Calculated properties

| crystal | symmetry | system | theory | remark | result |
|---|---|---|---|---|---|
| a-HfO2 slab with 6.7 surface OH per nm² | - | reaction O-H* + Ru(EtCp)2 → O-Ru(EtCp)* + EtCpH (Ru(EtCp)2 = bis(ethylcyclopentadienyl)ruthenium) at a full inhibitor layer of ethanol (bound by EtOH + OH* → C2H5O* + H2O; 5.9 per nm²), lateral cell area 1.19 nm², under 10 Pa of gas | transition-state theory on ωB97M-V//r2SCAN+rVV10 | not checked against measurements; from a constrained structure, not a true saddle; one patch of a glass that a learned potential made; the final products' energy is unknown; with estimated vibrations | log10 of the net rate per site in s⁻¹ at 150 °C, for this reaction in the absence of competing ones -75.3; log10 of the net rate per site in s⁻¹ at 250 °C, for this reaction in the absence of competing ones -61.2; log10 of the net rate per site in s⁻¹ at 350 °C, for this reaction in the absence of competing ones -51.7 |
| aqueous conversion of [Co(C2H8N2)2(H2O)2]²⁺ (octahedral, quartet, ligand bound by 4 amine N) to [Co(C2H8N2)2(H2O)2]²⁺ (octahedral, doublet, ligand bound by 4 amine N) | - | ligand, in any protonation state: ethylenediamine | PBE0-D3(BJ)/SMD//B3LYP-D4 with no outer waters | not checked against measurements | standard free energy change ΔG° at 25 °C 21.8 kJ/mol |
| the reaction Ti(HN(CH3)2)(N(CH3)2)2Cp(NH)* → Ti(N(CH3)2)2Cp(NH)* + HN(CH3)2* on N/Ti-terminated TiN(100) | - | - | optB88-vdW//rev-vdW-DF2 | the same calculation in rev-vdW-DF2 missed its lab check; the barrier may be far too high, as the path may not begin at the reactant's lowest pose | E_TS − E_IS, with the adsorbed reactant as initial state 1.35 eV |
| chlorinated rutile TiO2(110), with 2.6 terminal Cl and 2.6 bridging Cl per nm² | - | etch step *TiCl2 + HCl(g) → *TiCl2-Cl + H (on 1 O) (HCl splitting its H-Cl bond), at a site where one Ti atom starts bonded to O at 1.83, O at 1.84, O at 1.96, O at 2.01, Cl at 2.47, Cl at 2.50 Å, 1.15 nm² cell | ωB97M-V//r2SCAN+rVV10 | not checked against measurements; a higher saddle may lie on the way; includes the strain of a crowded layer; sensitive to the slab's thickness; the saddle covers only a later part of the step | barrier height measured from the adsorbed state 1.35 eV; ΔE_TS (relative to the separated reactants) 0.78 eV; overall activation barrier (maximum energy increase from any state to a subsequent one) 1.35 eV |
| W | Im-3m | freestanding 0.22 nm thick membrane with (110) surface orientation, made, 1 ML thick | RPBE on rescaled r2SCAN geometries | this method missed its lab check on elements' work functions | work function Φ 5.15 eV |
| Ir | Fm-3m | Fe_Ir at the 1/2⟨110⟩ edge dislocation, slip vector 1/2⟨110⟩ on (111), line sense along ⟨112⟩, one defect per 9.4 Å of dislocation length | DFT (PBEsol) | - | Fe nearest-neighbour distance in bulk 2.68 Å; Löwdin partial charge of Fe in bulk material 0.45 e; Hirshfeld moment on the Fe atom in the bulk crystal 2.30 μ_B |
| reaction Al(N(CH3)2)(CH3)* → Al(N(CH3)2)* + CH3* on Al/Sc-terminated Al3Sc(111) | - | - | RPBE//rev-vdW-DF2 | - | E_TS − E_IS, with the adsorbed reactant as initial state 1.19 eV |
| gaseous NiH(dmap) | - | name: (1-dimethylamino-2-propoxo)hydridonickel | ωB97M-V//ωB97X-D3(BJ) | the singlet is spin-contaminated, so the true gap may differ much | singlet energy relative to the triplet (without ZPE) 0.35 eV |
| amorphous Ga-Zn oxide (Ga:Zn = 1:1) | - | Zn atom (neighbours O at 1.91, 1.91 and 1.93 Å; nearest metal Zn at 2.91 Å; 2.23 Å from the defect) at an O vacancy (charge +1; the missing O was bonded to 2 Ga and 1 Zn; nearest metals Ga at 1.8 Å, Zn at 2.2 Å, Ga at 2.9 Å, Zn at 2.9 Å and Ga at 3.2 Å) | HSE06 on r2SCAN geometries | not checked against measurements; a learned potential made the glass; the isotropic part lacks core polarization; this form is never the stable one in HSE06 | isotropic part of the ⁶⁷Zn hyperfine interaction 31.3 MHz; ⁶⁷Zn hyperfine principal value (smallest in magnitude) 26.7 MHz; ⁶⁷Zn hyperfine principal value (intermediate in magnitude) 30.0 MHz; ⁶⁷Zn hyperfine principal value (largest in magnitude) 37.1 MHz |
| the reaction CCO* → CO* + C* on Ni(111) | - | - | harmonic transition-state theory on optB88-vdW//rev-vdW-DF2 | the same calculation in rev-vdW-DF2 missed its lab check on barriers | log10(k_1/s⁻¹), forward step, T = 200 °C 2.6; log10(k_1/s⁻¹), forward step, T = 300 °C 4.3; log10(k_1/s⁻¹), forward step, T = 400 °C 5.5; log10 k_b (s⁻¹ per site, unit coverages) at 300 °C 2.5 |
| BH3 on clean Cu(111) | - | molecular adsorbate, areal density 1.14 nm⁻² | RPBE | - | length of the shortest adsorbate-to-surface B-Cu bond 2.17 Å |
| CdS | P6_3mc | arsenic on a sulfur site at an I2-type (0001) stacking fault, charge state -1 | r2SCAN meta-GGA | not checked against measurements | dopant segregation energy at the site closest to the fault plane, taken from the side of the polar fault with the lower dopant energy, negative values meaning segregation is favored 0.018 eV; dopant segregation energy at the most favorable site near the fault, taken from the side of the polar fault with the lower dopant energy, negative values meaning segregation is favored -0.006 eV |
| amorphous 1:3:6 indium-gallium-zinc oxide | - | O atom (bonded to 2 Ga and 1 Zn; 2.51 Å from the defect) at an O vacancy (charge +2; the missing O was bonded to 1 Ga and 3 Zn; nearest metals Zn at 2.0 Å, Zn at 2.5 Å, Zn at 2.7 Å, Ga at 2.8 Å and Ga at 3.1 Å) | r2SCAN meta-GGA | not checked against measurements; a learned potential made the glass; includes a lasting rearrangement of the glass; without the cell's charged background, about 0.2 eV higher per unit of positive charge; with the core hole its sign may differ | initial-state O 1s core-level shift (CLS) from the mean O binding energy in the defect-free film 0.55 eV; ΔE_B(O 1s, initial state) with respect to the same site in the defect-free cell 0.58 eV |
| one H2O molecule on free-standing monolayer 1H-MoS2 with two S vacancies, one in each face and as close as they can be | - | dissociated and chemisorbed | rev-vdW-DF2 on r2SCAN+rVV10 geometries | one such state, which may not be the lowest | M_tot (spin) 2 μ_B |
| S at the Σ9 (221)[1-10] symmetric tilt grain boundary in fcc Rh | - | solute coverage 1.15 atoms/nm² | RPBE | the same calculation in r2SCAN missed its lab check | segregation energy at the most stable site, relative to the most stable site in bulk Rh (negative = bound) -1.48 eV |
| Gd,Ti-codoped polar orthorhombic (Pca2_1) Hf0.5Zr0.5O2 with Gd on 6.25% and Ti on 3.12% of the cation sites and compensating vacancies on 1.56% of the O sites | - | no applied stress, one quasirandom Zr15Hf14Gd2TiO63 supercell, single-domain homogeneous reversal, Pbcm-mediated, O crossing from one side of the cation planes to the other | r2SCAN+rVV10 | - | average displacement of the anions with respect to the cations 0.715 Å; effective anion charge averaged over the switching path -2.02 e |
| amorphous 10:1:1 indium-gallium-zinc oxide | - | O atom (neighbours Ga at 1.87 Å (which has 4 O), In at 2.11 Å (4 O), In at 2.15 Å (5 O); 2.5 Å from the defect) at an O vacancy (charge 0; the missing O was bonded to 3 In; nearest metals In at 1.8 Å, In at 2.3 Å, In at 2.3 Å, In at 3.1 Å and In at 3.6 Å) | LAK with a full core hole on r2SCAN geometries | such values missed their lab check; a learned potential made the glass; it may ionize in a larger cell | O K-edge onset energy relative to that of the same atom in the defect-free cell -0.52 eV; O K-edge absorption centroid shift relative to the same atom without the defect -0.08 eV |
| (CH3)3CNH2 surface species on tetragonal MoSi2(110) with Mo and Si in the outermost layer | - | - | detailed balance with unit sticking on r2SCAN+rVV10//rev-vdW-DF2 | the same calculation in rev-vdW-DF2 missed its lab check on binding energies | base-10 logarithm of the desorption rate constant in s⁻¹ at 200 °C 2.9; base-10 logarithm of the desorption rate constant in s⁻¹ at 300 °C 5.3; base-10 logarithm of the desorption rate constant in s⁻¹ at 400 °C 7.0 |
| InGaZnO4 | P2/m | Mn substitutional on Ga, ordered-cation model, N↑ − N↓ equivalent to 3 μB at q = +1 and 4 μB at q = 0 | r2SCAN meta-GGA | such values missed their lab check | effective phonon energy ħΩ in charge state +1, along the +1/0 configuration coordinate 30 meV; lattice relaxation energy in charge state 0, starting from the relaxed structure of charge state +1 1.16 eV; HR factor, q = 0, starting at the q = +1 geometry 34; effective phonon energy ħΩ in charge state 0, along the +1/0 configuration coordinate 30 meV |
| pristine Si(001)(2×1) | - | band of the symmetric Si-H stretch of SiH2 bonded to C and Ge (one mode per cell) at the reacting site after the step SiH3CH3(g) → SiH2CH3* + H* (at neighbouring atoms of two dimers in one row (bare Si and bare Ge)), 2.4 nm² per periodic cell | r2SCAN+rVV10 | not checked against measurements; this method's intensities are noisy on Si and Ge, and weak ones by twofold or more; the product may have lower forms | out-of-plane IR intensity per cell 33 km/mol |
| tetragonal (P42/nmc) HfO2 with Gd on 12.5% of the cation sites and compensating vacancies on 3.12% of the O sites | - | clamped to the polar phase's (111) plane at -2% biaxial strain, in its own lowest orientation, one quasi-random Hf28Gd4O62 cell | r2SCAN meta-GGA | not checked against measurements; the tetragonal cell is distorted, and is tetragonal only on average | pseudocubic short-axis length 5.116 Å; b_pc (a_pc ≤ b_pc ≤ c_pc) 5.121 Å; longest pseudocubic lattice constant 5.123 Å |
| gas-phase ion-pair formation e⁻ + SnH2Me2 → SnHMe2⁺ + H⁻ + e⁻ | - | - | CCSD(T)//ωB97X-D3(BJ) | not checked against measurements | thermochemical threshold E_th(0 K) 9.25 eV |
| the aqueous cleavage of the As-O bond of As(OH)2-OAs(OH)2 (a cluster model of the native oxide of a III-V compound of As) by HCl | - | 3 further explicit waters, etchant at 1 mol/L, its parts already together, direct path with no adduct | LC-ωPBE-D3(BJ)/SMD//B3LYP-D4 | this method missed its lab check | Gibbs free energy of the reactant complex relative to the separated reactants at 25 °C 13.8 kJ/mol; Gibbs energy of activation Δ‡G at 25 °C referenced to the separated reactants (As–Cl bond making, As–O bond breaking, hydrogen transfer) 56.3 kJ/mol; Gibbs free energy of the product complex relative to the separated reactants at 25 °C 13.5 kJ/mol |
| a-SiO2 with 4.1 surface OH sites per nm² | - | band of the antisymmetric deformation of SiH3 bonded to O (2 modes per cell) at the reacting site after the step O-H* + SiH3(NiPr2) → O-SiH3* + HNiPr2, 1.5 nm² per periodic cell | r2SCAN+rVV10 | not checked against measurements; one small patch, and a learned potential made the glass; the product may have lower forms | out-of-plane IR intensity per cell 48 km/mol |